First-principles data

| Compound | Space group | Case | Functional | Remark | ΔHf [eV per atom] |
|---|---|---|---|---|---|
| NiPt₅GeSi₂ | I4̄m2, no. 119 | - | HSE06 | doubtful: it includes the strain energy of another functional's geometry | -0.68 |
| SnZr₃O₈ | I4̄2m, no. 121 | - | HSE06 | - | -3.06 |
| Zr2SeTe3 | P-3m1 | sheet, 1 layer | LDA | doubtful: it includes the strain energy of another functional's geometry | -0.90 |
| IrPTe | P2₁3, no. 198 | - | TPSS | doubtful: it includes the strain energy of another functional's geometry | -0.45 |
| SnRuU | P6̄2m, no. 189 | - | OFR2 | doubtful: it includes the strain energy of another functional's geometry | -0.25 |
| ReCsCl₆ | R3̄, no. 148 | - | PET-OMat-S (machine-learned potential) | - | -1.21 |
| Ti2NiAs | P21/m | - | PBEsol | - | -0.74 |
| Al₂Ga₃As₄Sb | Cm, no. 8 | - | r2SCAN | - | -0.45 |
| TaWS2Te2 | P-6m2 | - | r2SCAN+D3(BJ) | - | -0.67 |
| AuRbS₂ | P4/mbm, no. 127 | - | r2SCAN | - | -0.73 |
| GaIrO₄ | I4₁md, no. 109 | - | HSE06 | - | -1.13 |
| AlZnCuNi | P4mm, no. 99 | - | LDA | doubtful: it includes the strain energy of another functional's geometry | -0.34 |
| ScNbO4 | I41/a | - | SevenNet-0 (machine-learned potential) | - | -3.00 |
| Tl2AlGaSe4 | I-42m | - | PBEsol+D3 | - | -0.68 |
| PtBaO₃ | C2/m, no. 12 | - | vdW-DF-cx | - | -1.78 |
| BiSr₂SbO₄BrCl | Pm, no. 6 | - | r2SCAN | - | -2.24 |